Computed values

With PBEsol (partly with r2SCAN force constants) + T-matrix and Boltzmann transport, we obtain for calcium replacing zinc in ZnInGaO4 (indium gallium zinc oxide) in R3m (ordered host, 1×10²⁰ defects per cm³ in charge state 0) (remark: the same calculation in r2SCAN missed its lab check; the real, disordered material conducts heat much less well) an average phonon-defect scattering rate at 0.5 THz due to the mass difference only of 0.00083 ns⁻¹, an average phonon-defect scattering rate at 1 THz due to the mass difference only of 0.014 ns⁻¹, an average phonon-defect scattering rate at 1.5 THz due to the mass difference only of 0.073 ns⁻¹, an average phonon-defect scattering rate at 2 THz due to the mass difference only of 0.30 ns⁻¹, an average phonon-defect scattering rate at 3 THz due to the mass difference only of 4.5 ns⁻¹ and an average phonon-defect scattering rate at 4 THz due to the mass difference only of 12 ns⁻¹. Calculations on the etch step *PtF4 + *F → PtF5(g) (the Pt is an adatom, and takes F from the terrace) on Pt(111) with 8.4×10¹⁴ cm⁻² F adsorbed on the terrace (1.07 nm² surface cell) with r2SCAN+rVV10 (remark: not checked against measurements; a higher saddle may lie on the way; its electronic state is in doubt) yield an activation energy of 0.79 eV and a reverse barrier height referenced to the adsorbed products of 0.49 eV. With transition-state theory on HSE06//r2SCAN+rVV10 with r2SCAN+rVV10's prefactor, we obtain for a single Ir atom adsorbed on clean AlN(10-10) (remark: the same calculation in r2SCAN+rVV10 missed its lab check on barriers; assumes that the spin changes freely along the path) a hopping rate per path in the easiest direction at 25 °C of 1.4e+08 s⁻¹, a hopping rate per path in the easiest direction at 100 °C of 9.9e+08 s⁻¹, a hopping rate per path in the easiest direction at 250 °C of 9.5e+09 s⁻¹ and a hopping rate per path in the easiest direction at 400 °C of 3.3e+10 s⁻¹. With DFT-HSE06, we obtain for Zn on Si's site in 4H-SiC in P63mc (on the 2b site with 4 C neighbours at a mean 1.89 Å) (remark: a charge may not be stable) a maximum stable charge state of 1 e and a lowest value of q among the stable charge states of -2 e. Calculations on a pair made of aluminum replacing hafnium and a hydrogen interstitial defect in monoclinic hafnium oxide (total magnetic moment 1 μB for q = +1 and 0 μB for q = 0) with DFT-r2SCAN (remark: the same atoms are lower as another defect; one charge would lose its carrier to a band) yield a mass-weighted displacement ΔQ between charge states +1 and 0 of 2.39 amu^½ Å and a maximum atomic displacement between charge states +1 and 0 of 0.14 angstrom. Calculations on Cu interstitial in a-HfAl2O5 (Fermi level at the middle of the band gap) with PBEsol on r2SCAN geometries (remark: not checked against measurements; a learned potential made the glass) yield a minimum-energy charge state q of 1 e. Calculations on gaseous MoOCl(NEtMe) (name: chloro(ethylmethylamido)oxomolybdenum) with r2SCAN-D4//ωB97X-D3(BJ) (remark: the singlet is spin-contaminated, so the true gap may differ much; a ground state's spin is unsure) yield a ΔE_elec(singlet − triplet) of 0.07 eV. With HISS, we obtain for interstitial H in monoclinic ZrO2 in P21/c (net spin 1 μB at charge 0 and 0 μB at charge -1, in a metastable form at charge 0) (remark: one charge is never the lowest (negative U)) a mass-weighted displacement ΔQ between charge states 0 and -1 of 2.91 amu^½ Å and a maximum atomic displacement between charge states 0 and -1 of 0.67 angstrom. With ωB97M-V//ωB97X-D3(BJ), we obtain for the gas-phase electron–Nb(O)H collision process yielding the NbO⁺ fragment ion, a neutral H atom and 2 free electrons (remark: not checked against measurements) a thermochemical reaction threshold ΔE(0 K) of 9.76 eV. Calculations on the aqueous equilibrium [MoO4]²⁻ + C2H5NO2 ⇌ [MoO3(C2H4NO2)(OH)]²⁻ (ligand, in any protonation state: glycinate) with ωB97M-V/SMD//B3LYP-D4 with 12 explicit outer waters (remark: not checked against measurements, and ωB97M-V/SMD's mean absolute error on binding constants is 1.8 log units) yield a log_10 K (25 °C) of -6.7 and a ΔrG⦵(25 °C) of 38.0 kJ mol⁻¹. With ωB97M-V//ωB97X-D3(BJ), we obtain for Br⁻ formation from gas-phase SeO2Br⁻ by neutral loss of SeO2 (remark: not checked against measurements) a ΔE_diss(0 K) of 1.35 eV. With B3LYP-D4/C-PCM, we obtain for the second transition state in the aqueous cleavage of the Si-O bond of Si(OSiH3)2(OH)-OSiH3 (a cluster model of SiO2) by water (helped by NH4⁺) (3 further explicit waters, etchant at 1 mol/L, associative path; at this point: H transfer) a Si-O bond distance (bond to the leaving group) of 1.883 angstrom and an imaginary frequency (absolute value) of 548 cm⁻¹. With HISS, we obtain for interstitial H near the interface of GeO2 on Ge(001) (0.8 Å into the amorphous GeO2 from interface 1, bonded to 1 O at charge +1, bonded to 1 O at charge -1) (remark: one site in one model; one charge is only metastable; the H stays a proton, with its electrons on the stack's own atoms; the same calculation in HSE06 missed its lab check) an energy of the +1/0 charge transition level above the valence-band maximum of germanium of 1.21 eV. With r2SCAN + Boltzmann transport with a constant mean free path, we obtain for LaRhZn in Pnma (after r2SCAN structural relaxation, unit cell with b < a < c) (remark: not checked against measurements) an orbital contribution to the transverse MR ratio (3-axis avg., B·λ = 100 T·nm) of 3.1 %, an orbital contribution to the transverse MR ratio (3-axis avg., B·λ = 1000 T·nm) of 60 %, a longitudinal orbital MR (three-axis average, field × mean free path = 100 T nm) of 1.4 % and a longitudinal orbital MR (three-axis average, field × mean free path = 1000 T nm) of 27 %. With B2GP-PLYP-D3(BJ)//ωB97X-D3(BJ), we obtain for the gas-phase electron-impact dissociative ionization GeF4(OH2) + e⁻ → H2O⁺ + GeF4 + 2e⁻ (remark: not checked against measurements) a thermochemical reaction threshold ΔE(0 K) of 12.74 eV. Calculations on gaseous SiH3(iPr) (name: isopropylsilane) with binary-encounter-Bethe (BEB) theory on Hartree-Fock orbitals with an ωB97M-V threshold (remark: not checked against measurements) yield a total electron impact ionisation cross-section at 100 eV of 11.9 Å², a total electron impact ionisation cross-section at 200 eV of 9.18 Å², a total electron impact ionisation cross-section at 500 eV of 5.27 Å² and a total electron impact ionisation cross-section at 1000 eV of 3.16 Å². With PBEsol on rescaled r2SCAN geometries, we obtain for the Al-B pair (Al on Cu's site and interstitial B) in Cu in Fm-3m (108-site supercell, 3.17 Å apart, sharing 3 host neighbours, B beside 6 Cu) (remark: not checked against measurements; the lone B has another site of nearly the same energy; may not be converged with the k-mesh) a binding energy of the complex (positive if association is favoured) of -0.004 eV. With DFT-PBEsol, we obtain for a single Mo adatom on Ru(0001) with Mn in a quarter of its top layer (remark: the added element's arrangement is assumed) a nearest-neighbor Ru distance at the saddle point of the minimum-barrier hop of 2.27 angstrom, an adatom z coordinate at the saddle point of the easiest hop, with the clean surface's topmost atom at z = 0 of 1.70 angstrom, a net Bader charge at the saddle point of the lowest-energy hopping path of 0.36 e and an absolute Hirshfeld spin moment of the adatom at the saddle point of the easiest hop of 0.33 Bohr magnetons. With PBEsol ΔSCF on r2SCAN geometries, we obtain for a pair made of fluorine replacing oxygen and a missing aluminum atom in α-alumina (charge -2, atom: F with 3 Al at 1.87 to 2.09 Å, part of the defect) (remark: such values missed their lab check, which had only other elements) a F 1s core-level binding energy shift relative to substitutional F on the O site in charge state +1 of -1.34 eV. With DFT-PBEsol, we obtain for chemical (antisite) disorder in Ni2Si (dinickel silicide) in Pnma (long-range atomic order 0.91, ordered limit 1, random limit 0) a N(EF) of 0.48 states/(eV atom) and a ΔE per atom with respect to the ideal crystal of 0.064 eV per atom. With scalar-relativistic ωB97M-V, we obtain for the Sb–I pair (neutral atoms, isolated) (lowest potential curve found, separated-atom asymptote set to zero) (remark: not checked against measurements) an interaction energy ΔE_int at 2.4 Å of -1.695 eV. With scalar-relativistic r2SCAN, we obtain for the In–Lu pair (neutral atoms, isolated) (lowest electronic state found, interaction energy divided by the bare nuclear Coulomb repulsion) (remark: not checked against measurements) a screening function at r = 1.5 Å of 0.000994, a screening function at r = 1.6 Å of 0.000718, a screening function at r = 1.8 Å of 0.000369, a screening function at r = 2 Å of 0.000166, a screening function at r = 2.2 Å of 4.46e-05 and a screening function at r = 2.4 Å of -2.84e-05. With harmonic transition-state theory on rev-vdW-DF2, we obtain for the reaction ScCp2Cl* + Al(N(CH3)2)2* → ScCp2* + Al(N(CH3)2)2Cl* on Al/Sc-terminated Al3Sc(111) (remark: this method missed its lab check on barriers) a log10 of the forward rate constant in site⁻¹ s⁻¹ at 200 °C and unit coverages of 6.5, a log10 of the forward rate constant in site⁻¹ s⁻¹ at 300 °C and unit coverages of 7.4, a log10 of the forward rate constant in site⁻¹ s⁻¹ at 400 °C and unit coverages of 8.0 and a log10(k_rev/s⁻¹) at 300 °C, per site at unit coverages of 8.6. Calculations on a Ga atom (neighbours O at 1.78, 1.81, 1.86 and 1.91 Å; nearest metal Zn at 2.83 Å; 2.56 Å from the defect) at an O vacancy (charge +2; the missing O was bonded to 2 In and 2 Ga; nearest metals Ga at 2.3 Å, In at 2.3 Å, Ga at 2.6 Å, In at 2.6 Å and In at 3.4 Å) in amorphous In-Ga-Zn-O (In:Ga:Zn = 4:2:3) with DFT-r2SCAN (remark: such values missed their lab check; a learned potential made the glass) yield a ⁷¹Ga quadrupole coupling C_Q (eQV_zz/h) of 20.5 MHz and a quadrupolar asymmetry of 0.48.